First-principles data

* gallium nitride, (Liᵢ–Ca_Ga) defect complex, charge +1, spin 1/2, about Cs symmetry, nucleus: Ga with 4 N at 1.91 to 2.00 Å, 2.0 Å from the atom with the most spin: HSE06 hybrid DFT (remark: the isotropic part lacks core polarization) gallium-69 hyperfine parameter along the principal axis of weakest coupling -63.9 MHz, middle principal value of A(⁶⁹Ga) by magnitude -67.0 MHz, largest-magnitude principal value of the ⁶⁹Ga hyperfine tensor -72.5 MHz